formula	symmetry	system	theory	remark	result
diamond cubic Si	-	Ta$_{\mathrm{i}}$ defect, charge 0, spin 1/2, about C3v symmetry, nucleus: Si with 4 Si at 2.36 Å, 5.93 Å from the atom with the most spin, mean of 3 alike	DFT-HSE06	sensitive to the k-mesh; the isotropic part lacks core polarization	²⁹Si principal hyperfine coupling constant (smallest in magnitude) -11.0 MHz; median-magnitude eigenvalue of A(²⁹Si) -11.1 MHz; largest-magnitude principal value of the ²⁹Si hyperfine tensor -13.0 MHz
the gas-phase dissociative ionization e⁻ + GeH2(NMe2)2 → GeH2(NMe2)⁺ + NMe2 + 2 e⁻	-	-	ωB97M-V//ωB97X-D3(BJ)	not checked against measurements	reaction threshold energy from thermochemistry at 0 K 9.42 eV
single Mo atom inserted into an amorphous SiCN:H network with 39 at.% H	-	averaged over cells with only the lowest-energy site of each counted	DFT-r2SCAN	not checked against measurements; the glass is a bond-switching model	trap level E$_t$ − E$_v$ (2+/+) 0.48 eV; trap level E$_t$ − E$_v$ (+/0) 1.16 eV
4H-SiC	-	C$_{\mathrm{i}}$ defect, 4H polytype, charge -1, spin 1/2, about Cs symmetry, nucleus: C with 1 C at 1.43 Å and 3 Si at 1.78 to 2.03 Å, part of the defect, 1.43 Å from the atom with the most spin	r2SCAN on HSE06 geometries	-	N↑ − N↓ in the atom's Voronoi cell 0.086 electrons
an O vacancy near the interface of amorphous ZrO2 on amorphous Al2O3	-	2.0 Å into the amorphous Al2O3 from interface 2, at a site bonded to 3 Al + 1 Zr	DFT-HSE06	one site in one model; a metastable level; includes a wider rearrangement of the stack; not converged with the cell's size; this method missed its lab check	E(+1/0) − E$_V$, with E$_V$ of amorphous ZrO$_2$ 3.38 eV; separation between the amorphous ZrO$_2$ conduction-band edge and the +1/0 trap level, E$_C$ − E$_t$ 1.68 eV; E(+1/0) − E$_V$, with E$_V$ of amorphous Al$_2$O$_3$ 3.05 eV; separation between the amorphous Al$_2$O$_3$ conduction-band edge and the +1/0 trap level, E$_C$ − E$_t$ 2.38 eV
single interstitial Pb atom in a-Al$_2$O$_3$	-	charge state q = +1, lowest-energy site per supercell, averaged over supercells	DFT-r2SCAN	a learned potential made the glass	Pb Bader charge 0.76 e; net magnetic moment (spin) 1 μB
otherwise clean Si(001)-2×1 with one Sn atom in the nearest like top site not bonded to the site	-	reaction Cl* + H* → HCl(g) (recombinative desorption) at the two atoms of one dimer (Si-Cl and Si-H), 2.36 nm² surface cell	rev-vdW-DF2//r2SCAN+rVV10	not checked against measurements	ΔE$_{rxn}$ (separated products) 2.63 eV
amorphous In-Ga-Zn oxide (In:Ga:Zn = 5:1:3)	-	Zn atom (bonded to 4 O; 3.03 Å from the defect) at interstitial H (charge +1; as a hydroxyl; nearest metals Zn at 2.6 Å, In at 2.8 Å, Zn at 2.8 Å, In at 2.9 Å and Ga at 3.0 Å)	DFT-r2SCAN	not checked against measurements; a learned potential made the glass; includes a lasting rearrangement of the glass; without the cell's charged background, about 0.2 eV higher per unit of positive charge; with the core hole its sign may differ	initial-state Zn 1s core-level binding energy shift relative to the Zn average in the defect-free film 0.01 eV; initial-state Zn 1s core-level binding energy shift relative to the same atom in the defect-free structure 0.03 eV
gaseous OsCl3	-	name: osmium trichloride	binary-encounter-Bethe (BEB) theory on Hartree-Fock orbitals with an ωB97M-V threshold	not checked against measurements; Hartree-Fock's electronic state may differ from DFT's	electron-impact TICS at 70 eV 13.4 Å²; electron-impact TICS at 100 eV 13.0 Å²; electron-impact TICS at 200 eV 10.3 Å²; electron-impact TICS at 500 eV 6.06 Å²; electron-impact TICS at 1000 eV 3.67 Å²
gas-phase dissociation GeMe2(NH2) → GeMe2 + NH2	-	-	B2GP-PLYP-D3(BJ)//ωB97X-D3(BJ)	not checked against measurements; a structure keeps a stray imaginary mode	bond dissociation energy at 0 K 2.55 eV
the Cu vacancy on Al/Cu-terminated C2/m CuAl(100)	-	ideal cut, lowest-energy termination, cell with β = 125°	DFT-r2SCAN	not checked against measurements; a lower path may exist; this ideal face wouldn't be stable in equilibrium	Vineyard attempt frequency across [0-10] 88 THz; imaginary frequency at the top of the migration barrier across [0-10], given as a positive number 2.0 THz
HfSe$_2$ bilayer with antiparallel layers shifting laterally from AbC AcB to AbC BaC stacking order	-	layers pressed together at 4 GPa, registry given from bottom to top, anions as capital letters	optB86b-vdW	the same calculation in r2SCAN+rVV10 missed its lab check; sensitive to the choice of valence shells	shear domain wall width (Frenkel-Kontorova model) 2.65 nm
Nb	Im-3m	V on Nb's site	RPBE	it's magnetic in only some functionals	local magnetic moment of the V defect atom, positive when parallel to the cell's total moment 0.00 μB
Se in fcc Ag: grain-boundary diffusion, Σ9 (221)[1-10] symmetric tilt	-	-	DFT-PBEsol	the same calculation in r2SCAN missed its lab check	Se–V pair migration energy along [1-10] (Ag sites) 0.25 eV; Se–V pair migration energy along [11-4] (Ag sites) 0.65 eV; migration activation energy E$_m$ of interstitial(cy) Se parallel to [1-10] 0.51 eV; migration activation energy E$_m$ of interstitial(cy) Se parallel to [11-4] 0.80 eV
InGaZnO$_4$ quenched into the amorphous state at 270 K ps⁻¹	-	O vacancy (charge +1; the missing O was bonded to 2 In, 1 Ga and 1 Zn; nearest metals In at 1.9 Å, Zn at 2.3 Å, In at 2.8 Å, Ga at 3.3 Å and Ga at 3.4 Å)	DFT-HSE06	not checked against measurements; a learned potential made the glass; it may ionize in a larger cell	energy with respect to the mean of the two adjacent charge states (positive means this state is never stable) 0.19 eV
gaseous HfCl3(OPh)	-	-	PBE0-D3(BJ)	-	Hf-L bond length (L bound through Cl) 2.320 Å; Hf-L bond length (L bound through O) 1.876 Å; central Hf atomic charge from intrinsic atomic orbitals 1.33 e; QTAIM atomic charge q(Hf) at the central atom 2.50 e
bare RuAl(110) surface	-	O atom (in C2H5O; bonded to C, and to Al and Ru of the surface) of reacted Si(OEt)4 (split into C6H15O3Si (on Al and Ru) and C2H5O (on Al and Ru)), adsorbed at an areal density of 1.00/nm²	PBEsol ΔSCF on r2SCAN+rVV10 geometries	not checked against measurements; other products may be lower	core-level O 1s binding-energy shift (relative to O bonded to C and Si in gaseous Si(OEt)4, after adding the adsorbate-free surface's work function) -1.54 eV
second transition state in the aqueous cleavage of the Si-N bond of Si(NH2)2(OH)-N(SiH3)2 (a cluster model of silicon nitride) by F⁻	-	3 further explicit waters, etchant at 1 mol/L, associative path; at this point: Si-N breaks	B3LYP-D4/C-PCM	-	distance between the central Si and the leaving N 2.701 Å; imag. freq. (abs. value) 76 cm-1
gas-phase dissociative electron attachment e⁻ + SiMe(OMe)3 → SiMe(OMe)2⁻ + OCH3	-	-	CCSD(T)//ωB97X-D3(BJ)	not checked against measurements	reaction threshold energy from thermochemistry at 0 K 4.17 eV
tetragonal-phase ZrO$_2$ with space group P42/nmc	-	epitaxially strained to the (001) plane of the polar phase at +2% biaxial strain, in its own lowest-energy orientation	DFT (LDA)	not checked against measurements; the tetragonal cell is distorted, and is tetragonal only on average	computed VBM–CBM gap 4.02 eV
N_Ni in NiSi(111) (Ni/Si-terminated, site depth 0.3 Å)	-	N relaxes to an off-site position, axes chosen so that b < a < c	BEEF-vdW on rescaled rev-vdW-DF2 geometries	the same calculation in rev-vdW-DF2 missed its lab check on pure metals	N-for-Ni substitutional energy with μ(N) = E(NH$_3$, gas) − (3/2)E(H$_2$, gas) and μ(Ni) = E(FM bulk Ni) per atom 1.15 eV; segregation energy relative to the equivalent site 4.0 Å below the surface (negative if this site is favored) -1.45 eV
reaction HfCl$_3$(NiPr$_2$)(g) + e⁻ → HfCl$_2$(NiPr$_2$)(g) + Cl⁻(g)	-	-	r2SCAN-D4//ωB97X-D3(BJ)	not checked against measurements	reaction threshold energy from thermochemistry at 0 K 1.81 eV
SiH$_3$Cl/Mo(111) adsorption system	-	-	r2SCAN+rVV10//rev-vdW-DF2	the same calculation in rev-vdW-DF2 missed its lab check; some starts fell apart, so it may be short-lived	ΔE$_{ads}$ (negative for stable adsorption) -2.17 eV; formation energy referenced to gas-phase SiH$_4$, HCl and H$_2$ -2.96 eV
amorphous SiO$_2$ with 4.1×10¹⁴ OH/cm²	-	reaction O-H* + Ru(EtCp)2 → O-Ru(EtCp)* + EtCpH (Ru(EtCp)2 = bis(ethylcyclopentadienyl)ruthenium) at a full inhibitor layer of bis(dimethylamino)dimethylsilane (bound by SiMe2(NMe2)2 + H* → SiC4H12N* + C2H7N; 2.1 per nm²), 1.45 nm² supercell	r2SCAN+rVV10	one patch of a glass that a learned potential made; the slab has a lower form	length of the reacting H–C bond in the transition-state structure 1.34 Å; length of the reacting Ru–O bond in the transition-state structure 2.24 Å; length of the reacting O–H bond in the transition-state structure 1.34 Å; reacting Ru-C distance at the transition state, shortest of 5 2.17 Å; longest of 5 reacting Ru–C distances in the TS geometry 3.16 Å
HfZrO4	P-1	interstitial Mg, an ordered alloy	DFT-r2SCAN	the guest may have taken a host atom's site; this charge state isn't settled	Bader charge of the Mg atom in charge state -2 1.74 e
Ge	Fd-3m, no. 227	oxygen interstitial at the 30° Shockley partial, Burgers vector 1/6⟨112⟩, line along ⟨110⟩, glide plane (111), core structure: glide set, with its core atoms paired along the line, one defect per 16.1 Å of line	DFT-r2SCAN	-	d$_{min}$(O–X) in bulk, X = any neighboring atom, charge state 0 1.77 Å; Löwdin atomic charge on O in the bulk (q = 0) -0.75 e; ΔV$_{rel}$ (bulk, q = 0) 13.6 Å³
surface reaction CH$_2$NH(ads) → CHNH(ads) + H(ads) on C49-TiSi$_2$(021) with Si termination (lattice parameters a < c < b)	-	-	harmonic transition-state theory on optB88-vdW//rev-vdW-DF2	the same calculation in rev-vdW-DF2 missed its lab check on barriers	log10(k$_{rev}$/s⁻¹) at 300 °C, per site at unit coverages 6.5; log10 of the reactive sticking coefficient at 300 °C 0.0
surface step WF* + H* → W* + HF* on the W(110) surface	-	-	optB88-vdW//rev-vdW-DF2	this method puts whole depositions too far uphill	ΔE$_{rxn}$ (species adsorbed separately) 2.25 eV
pristine GaAs(110)	-	recoil ejection of As from the surface, kick 25° from the outward normal at a random open azimuth to the As atom, which has 3 As-Ga bonds to the surface and is outermost, 1.35 nm² cell at 0 K, one trajectory after a recoil of 9.215 eV	r2SCAN molecular dynamics	-	out-of-plane kinetic energy of the arsenic atom at 12.41 fs 6.87 eV; out-of-plane kinetic energy of the arsenic atom at 24.53 fs 5.57 eV; out-of-plane kinetic energy of the arsenic atom at 38.1 fs 4.14 eV; out-of-plane kinetic energy of the arsenic atom at 56 fs 3.06 eV; out-of-plane kinetic energy of the arsenic atom at 75.51 fs 2.27 eV; out-of-plane kinetic energy of the arsenic atom at 96.64 fs 1.62 eV
gas-phase dissociation MoCpMe(CO)⁺ → MoCpMe⁺ + CO	-	-	ωB97M-V//ωB97X-D3(BJ)	not checked against measurements	0 K dissociation energy 1.43 eV
hcp Ru	P6$_3$/mmc, no. 194	Vac$_{\mathrm{Ru}}$-mediated Mg$_{\mathrm{Ru}}$ diffusion, path: the lowest for long-range travel	DFT-PBEsol	a rival form or path lies close; this method missed its lab check	migration barrier at a hydrostatic volumetric strain of -1.5% 2.440 eV; migration barrier at a hydrostatic volumetric strain of +1.5% 2.342 eV; diffusion barrier at -2% equibiaxial strain in the (001) plane 2.488 eV; diffusion barrier at +2% equibiaxial strain in the (001) plane 2.242 eV; minimum hopping barrier among orientations at ε = -1% under uniaxial stress σ ∥ [100] 2.365 eV; minimum hopping barrier among orientations at ε = +1% under uniaxial stress σ ∥ [100] 2.340 eV
CH$_3$CHCH on Al/Sc-terminated Al$_3$Sc(111)	-	-	optB88-vdW//rev-vdW-DF2	the same calculation in rev-vdW-DF2 missed its lab check	E$_f$ (vs. CH$_4$(g), H$_2$(g)) 2.42 eV